We ran r2SCAN on Ga5AlP5As in No. 1 and found that its a is 3.873 angstrom, its b-axis length is 6.819 angstrom and its unit-cell edge length c is 10.25 angstrom.